{"compound": "amorphous Ga2O3", "system": "Ga atom (bonded to 5 O; 3.32 Å from the defect) at an O vacancy (charge +2; the missing O was bonded to 3 Ga; nearest metals Ga at 1.6 Å, Ga at 2.1 Å, Ga at 2.2 Å, Ga at 3.1 Å and Ga at 3.3 Å)", "method": "LAK on r²SCAN geometries", "remark": "such values missed their lab check; a learned potential made the glass; includes a lasting rearrangement of the glass", "C_Q(⁷¹Ga) [MHz]": 26.8}
{"compound": "In-Ga-Zn oxide (amorphous, 3:2:1 metal atomic ratio)", "system": "Ga atom (bonded to 4 O; 3.51 Å from the defect) at an O vacancy holding one H (charge +1; as H on metal; the missing O was bonded to 1 In, 2 Ga and 1 Zn; nearest metals Ga at 1.9 Å, In at 2.4 Å, Zn at 2.5 Å, Ga at 2.6 Å and Ga at 3.5 Å)", "method": "r²SCAN", "remark": "such values missed their lab check; a learned potential made the glass", "C_Q(⁷¹Ga) [MHz]": 4.0, "asymmetry parameter of the nuclear quadrupole interaction": 0.31}
{"compound": "amorphous In-Ga oxide (In:Ga = 1:5)", "system": "Ga atom (bonded to 4 O; 3.44 Å from the defect) (the lower in coupling of 2 such) at an O vacancy with one H 2.2 Å away (charge -1; as H on metal; the missing O was bonded to 3 Ga; the metals nearest to the vacant site are Ga at 1.5 Å, Ga at 1.6 Å, Ga at 2.2 Å, In at 3.2 Å and Ga at 3.4 Å)", "method": "r²SCAN", "remark": "such values missed their lab check; a learned potential made the glass; metals trap two of the electrons, and in HSE06 such forms are almost never as stable as charge +1; the sign means little, as η is near 1", "C_Q(⁷¹Ga) [MHz]": -8.6, "asymmetry parameter of the nuclear quadrupole interaction": 0.98}
{"compound": "gallium zinc oxide (amorphous, 5 Ga per 1 Zn)", "system": "Ga atom (bonded to 4 O; 2.94 Å from the defect) at interstitial H (charge -1; as H on metal; nearest metals Ga at 1.5 Å, Zn at 2.1 Å, Ga at 2.5 Å, Ga at 2.8 Å and Ga at 2.9 Å)", "method": "r²SCAN", "remark": "such values missed their lab check; a learned potential made the glass; usually not the lowest form at this charge", "C_Q(⁷¹Ga) [MHz]": -15.1, "asymmetry parameter of the nuclear quadrupole interaction": 0.65}